First-principles data

According to PBEsol, the band of the torsion of OH bonded to Si (one mode per cell) at the reacting site after the step Hf-O-H* + SiMe3(NMe2) → Hf-O-SiMe3* + HNMe2 (earlier: HfCl4 binds at O-H and loses Cl as HCl, then H2O replaces the grafted group's Cl with OH, releasing HCl (three times)) on Q³ α-cristobalite SiO$_{2}$(101) surface (4.9 SiOH nm⁻²) (lateral cell size 1.6 nm²) (remark: not checked against measurements; another conformer than in r2SCAN+rVV10; a dipole slope is far from the other methods'; the product may have lower forms; rough, from few k-points) has an in-plane IR intensity per cell (x + y) of 150 km/mol. At the PBEsol level, the band of the bend of OH bonded to Ga (one mode per cell) at the reacting site before the step O-SiH2(NHtBu)* + H2O → O-SiH2(OH)* + tBuNH2 (earlier: SiH2(NHtBu)2 binds at O-H and loses NHtBu as tBuNH2) on OH-terminated amorphous InGaZnO$_{4}$ (6.9 OH nm⁻²) (lateral cell size 1.2 nm²) (remark: not checked against measurements; one small patch, and a learned potential made the glass) shows an absolute IR intensity A per cell (E-field perpendicular to the surface) of 1.9 km/mol. According to PBEsol, the band of the C-C stretch of CH bonded to two C and Hf (mixed with the rock of CH3 bonded to N; the lower in wavenumber of 2 such; one mode per cell) at the reacting site after the step HfCp(NMe2)3 → Hf(C5H5)(NMe2)2* + NMe2* on Si(100)-p(2×2) (clean, buckled dimers) (lateral cell size 1.2 nm²) (remark: not checked against measurements; the product may have lower forms; rough, from few k-points) has an in-plane IR intensity per cell (x + y) of 1.6 km/mol. At the PBEsol level, the band of the antisymmetric Si-N stretch of NH bonded to two Si (one mode per cell) at the reacting site after the step N-H* + SiCl4 → N-SiCl3* + HCl on NH$_{2}$/NH-terminated β-Si$_{3}$N$_{4}$(0001) (6.0 NH$_{2}$ nm⁻², 6.0 NH nm⁻²) (lateral cell size 1.5 nm²) (remark: not checked against measurements; the product may have lower forms; rough, from few k-points) shows an in-plane IR intensity per cell (x + y) of 140 km/mol.